Computed values

| compound | symmetry | functional | result |
|---|---|---|---|
| tetragonal PrNi2Ge2 | I4/mmm, tetragonal | DFT-r2SCAN | mean Bader charge on praseodymium atoms 1.58 e; mean Bader charge on nickel atoms -0.32 e; mean Bader charge on germanium atoms -0.46 e |
| LaPdCu2 | Cmcm | DFT-r2SCAN | mean Bader charge on lanthanum atoms 1.50 e; mean Bader charge on palladium atoms -0.85 e; mean Bader charge on copper atoms -0.33 e |
| tetragonal Co2PdGe2 | P4/mbm, tetragonal | DFT-r2SCAN | mean Bader charge on cobalt atoms -0.02 e; mean Bader charge on palladium atoms -0.23 e; mean Bader charge on germanium atoms 0.14 e |
| TlGe3TaO9 | P-6c2 | DFT-r2SCAN | mean Bader charge on thallium atoms 0.87 e; mean Bader charge on germanium atoms 2.53 e; mean Bader charge on tantalum atoms 3.12 e; mean Bader charge on oxygen atoms -1.29 e |
| Zr4IrZn | I422 | DFT-r2SCAN | mean Bader charge on zirconium atoms 0.84 e; mean Bader charge on iridium atoms -2.25 e; mean Bader charge on zinc atoms -1.10 e |
| monoclinic K3Sc2PuS6 | C2/m, monoclinic | DFT-r2SCAN | mean Bader charge on potassium atoms 0.80 e; mean Bader charge on scandium atoms 1.90 e; mean Bader charge on plutonium atoms 1.83 e; mean Bader charge on sulfur atoms -1.34 e |
| Sr8Cu8O17 | C2/m | DFT-r2SCAN | mean Bader charge on strontium atoms 1.59 e; mean Bader charge on copper atoms 1.02 e; mean Bader charge on oxygen atoms -1.23 e |
| NaTlAc2Te4 | P2/m | r2SCAN+rVV10 | mean Bader charge on sodium atoms 0.87 e; mean Bader charge on thallium atoms 0.46 e; mean Bader charge on actinium atoms 1.91 e; mean Bader charge on tellurium atoms -1.28 e |
| CrPd3Cu2 | Cmmm | DFT-r2SCAN | mean Bader charge on chromium atoms 0.94 e; mean Bader charge on palladium atoms -0.44 e; mean Bader charge on copper atoms 0.19 e |
| tetragonal La5Mg4Ga4 | I4/m, tetragonal | DFT-r2SCAN | mean Bader charge on lanthanum atoms 1.04 e; mean Bader charge on magnesium atoms 1.17 e; mean Bader charge on gallium atoms -2.47 e |
| EuMn(CO3)2 | R-3 | r2SCAN+U | mean Bader charge on europium atoms 1.70 e; mean Bader charge on manganese atoms 1.62 e; mean Bader charge on carbon atoms 2.35 e; mean Bader charge on oxygen atoms -1.34 e |
| Cs2LiCdBr5 | Cmc21 | r2SCAN+rVV10 | mean Bader charge on cesium atoms 0.84 e; mean Bader charge on lithium atoms 0.90 e; mean Bader charge on cadmium atoms 1.09 e; mean Bader charge on bromine atoms -0.73 e |
| orthorhombic Rh2VSi | Cmcm, orthorhombic | DFT-r2SCAN | mean Bader charge on rhodium atoms -0.88 e; mean Bader charge on vanadium atoms 1.18 e; mean Bader charge on silicon atoms 0.57 e |
| monoclinic Y3CuSi3 | C2/m, monoclinic | DFT-r2SCAN | mean Bader charge on yttrium atoms 1.54 e; mean Bader charge on copper atoms -0.52 e; mean Bader charge on silicon atoms -1.37 e |
| monoclinic CsVOCl4 | C2, monoclinic | r2SCAN+rVV10 | mean Bader charge on cesium atoms 0.89 e; mean Bader charge on vanadium atoms 2.06 e; mean Bader charge on oxygen atoms -0.71 e; mean Bader charge on chlorine atoms -0.56 e |
| tetragonal La2SbO | P4/nmm, tetragonal | r2SCAN+rVV10 | mean Bader charge on lanthanum atoms 1.61 e; mean Bader charge on antimony atoms -1.80 e; mean Bader charge on oxygen atoms -1.41 e |
| triclinic C12H11N3O3 | P-1, triclinic | r2SCAN+rVV10 | mean Bader charge on carbon atoms 0.29 e; mean Bader charge on hydrogen atoms 0.09 e; mean Bader charge on oxygen atoms -0.74 e; mean Bader charge on nitrogen atoms -0.76 e |
| orthorhombic Na2B2S5 | Pnma, orthorhombic | DFT-r2SCAN | mean Bader charge on sodium atoms 0.88 e; mean Bader charge on boron atoms 1.78 e; mean Bader charge on sulfur atoms -1.06 e |
| rhombohedral Nd2Fe15Co2 | R-3m, rhombohedral | DFT-r2SCAN | mean Bader charge on neodymium atoms 1.45 e; mean Bader charge on iron atoms -0.17 e; mean Bader charge on cobalt atoms -0.14 e |
| tetragonal PaCl4 (protactinium tetrachloride) | I41/amd, tetragonal | r2SCAN+rVV10 | mean Bader charge on protactinium atoms 2.52 e; mean Bader charge on chlorine atoms -0.63 e |
| monoclinic KNd(SO4)2 | P21/c, monoclinic | DFT-r2SCAN | mean Bader charge on potassium atoms 0.91 e; mean Bader charge on neodymium atoms 2.37 e; mean Bader charge on sulfur atoms 4.08 e; mean Bader charge on oxygen atoms -1.43 e |
| monoclinic RaGdCl5 | C2/c, monoclinic | r2SCAN+rVV10 | mean Bader charge on radium atoms 1.67 e; mean Bader charge on gadolinium atoms 2.13 e; mean Bader charge on chlorine atoms -0.76 e |
| monoclinic CsMn(SeO4)2 | C2/m, monoclinic | DFT-r2SCAN | mean Bader charge on cesium atoms 0.93 e; mean Bader charge on manganese atoms 1.93 e; mean Bader charge on selenium atoms 2.97 e; mean Bader charge on oxygen atoms -1.10 e |
| Mg8Pd2Au | C2/m | DFT-r2SCAN | mean Bader charge on magnesium atoms 1.44 e; mean Bader charge on palladium atoms -3.93 e; mean Bader charge on gold atoms -3.68 e |